Crystal & Space group & Case & Theory & Result \\
\hline
ZrTiC2 & P-3m1 & - & PBEsol+DMFT & largest long-lived d-shell local moment in the paramagnetic state 0.000 μB; maximum equal-time d-shell moment 1.491 μB; mass enhancement factor 1.049 \\
cubic YbCsCl$_{3}$ & - & +2.4% uniaxial strain along [110] & PBEsol & density ρ 4.577 g/cm3; average Poisson strain -0.715 % \\
Ti$_{3}$ZrC$_{4}$ & Pmmm, No. 47 & - & r2SCAN & cell volume per atom 11 Å³/atom \\
Hf$_{2}$B & R$\bar{3}$m, No. 166 & - & PET-OMAD-S (machine-learned potential) & ΔH$_{f}$ -0.5 eV/atom \\